Cr3N2 (I4/mmm) / r2SCAN+rVV10 / heat of formation -0.66 eV/atom
CuAl2SbO6 (I41/amd) / r2SCAN+rVV10 / total magnetic moment per atom 0.00 μB per atom
Y2CdS4 (I-4m2), (1 0 1) face / r2SCAN+rVV10 / specific surface energy 0.88 J/m²
Ba2CuTaTe5 (C2/m) / DFT (r2SCAN) / ρ 6.22 g/cm³ / ΔE vs. competing phases 73 meV/atom / atomization energy per atom 4.09 eV/atom / Fermi-level density of states 0.28 per eV per atom
Mn2SnSiO6 (I41/acd) / r2SCAN+U+rVV10 / ρ 5.14 g/cm³ / ΔE vs. competing phases 43 meV/atom
Nb4Ga2C (Fd-3m) / DFT (r2SCAN) / ρ 8.18 g/cm³ / ΔE vs. competing phases 54 meV/atom / atomization energy per atom 6.06 eV/atom / Fermi-level density of states 0.32 per eV per atom
CuSi2 (Pmma) / DFT (r2SCAN) / volume 16.6 A^3/atom
SrCuOF (P2/c) / a learned potential, on a structure that the potential relaxed and DFT didn't / MLIP-relaxed volume (no DFT relaxation) 17.10 A^3/atom / formation energy from a machine-learning potential on its own relaxed structure without DFT relaxation -2.528 eV/atom / machine-learned force field energy above the hull of competing phases (MLFF-optimised geometry, not optimised by DFT) 71 meV/atom
CaMn3Pd2 (P6/mmm) / DFT (r2SCAN) / largest site-resolved magnetic moment 4.03 μ_B / μ_0M_s 0.00 T / absolute spin polarisation at the Fermi level 0.00 % / FM stabilisation energy against the most favourable competing order -97 meV per magnetic atom
Mg2Si2As3P (C2) / diffusion Monte Carlo on cohesion (with LDA's fixed nodes) / DMC cohesive energy 3.49 eV/atom
Hg2InSbTe2 (P3m1) / r2SCAN+rVV10 / ρ 7.03 g/cm³ / ΔE vs. competing phases 85 meV/atom / atomization energy per atom 2.12 eV/atom / Fermi-level density of states 0.11 per eV per atom
ScIn5S4 (P3m1) / r2SCAN+rVV10 / volume 25.0 A^3/atom
Ni3Pt4 (R3), (11-20) face / DFT (r2SCAN) / specific surface energy 1.93 J/m²
ScTi3O6 (C2/m) / r2SCAN+U / ρ 4.08 g/cm³ / ΔE vs. competing phases 27 meV/atom
YCu3O3 (R-3c) / DFT (r2SCAN) / volume 12.9 A^3/atom
Co5Rh4Be3 (P4/mmm) / DFT (r2SCAN) / bulk elastic modulus 219 GPa
Y2CoSnO6 (R3) / r2SCAN+U+rVV10 / total magnetic moment per atom 0.00 μB per atom
VPt2Al3 (R-3m) / DFT (r2SCAN) / heat of formation -0.86 eV/atom
KNbSe2 (P63/mmc), (0001) face, alternative slab cut / r2SCAN+rVV10 (remark: may be polar) / specific surface energy 1.11 J/m²
In3O4 (Cc), non-spin-polarized / DFT (r2SCAN) / ρ 7.02 g/cm³ / atomization energy per atom 4.37 eV/atom / Fermi-level density of states 0.044 per eV per atom
Hg3Cd4Te6I2 (Cm) / r2SCAN+rVV10 / calculated band gap 1.34 eV
Rb7Mn2I11 (Cc) / r2SCAN+U+rVV10 (remark: the magnetic order is undecided) / largest site-resolved magnetic moment 4.64 μ_B / μ_0M_s 0.00 T / FM stabilisation energy against the most favourable competing order 0.0 meV per magnetic atom
Sc4ZrN2 (P3m1) / DFT (r2SCAN) (remark: the magnetic order is undecided) / largest site-resolved magnetic moment 0.35 μ_B / μ_0M_s 0.10 T / absolute spin polarisation at the Fermi level 11 % / FM stabilisation energy against the most favourable competing order 1 meV per magnetic atom
MgAl3O (P3m1), non-spin-polarized / DFT (r2SCAN) / volume 14.7 A^3/atom
Cu4CrSe5 (P3m1) / r2SCAN+rVV10 (remark: the magnetic order is undecided) / total magnetic moment per atom 0.00 μB per atom
Cd2SbAs (Pca21), (0 1 0) face / r2SCAN+rVV10 / VBM depth below vacuum 4.88 eV
SrInRuO5 (P21/c) / DFT (r2SCAN) / heat of formation -1.86 eV/atom
Pd7In5 (P2/m) / a learned potential, on a structure that the potential relaxed and DFT didn't / MLIP-relaxed volume (no DFT relaxation) 16.52 A^3/atom / formation energy from a machine-learning potential on its own relaxed structure without DFT relaxation -0.617 eV/atom / machine-learned force field energy above the hull of competing phases (MLFF-optimised geometry, not optimised by DFT) 18 meV/atom
ZrMo2O5 (Pm-3n) / DFT (r2SCAN) / heat of formation -2.43 eV/atom
BaSrVWO6 (R-3m) / hybrid DFT (HSE06) / total magnetic moment per atom 0.00 μB per atom
Ti2Co2NiCuIn2 (P-4m2) / DFT-PBEsol (remark: the magnetic order is undecided) / total magnetic moment per atom 0.00 μB per atom
MnFeCo2 (Fm-3m) / OFR2 / largest site-resolved magnetic moment 2.97 μ_B / μ_0M_s 2.32 T / absolute spin polarisation at the Fermi level 77 % / FM stabilisation energy against the most favourable competing order 207 meV per magnetic atom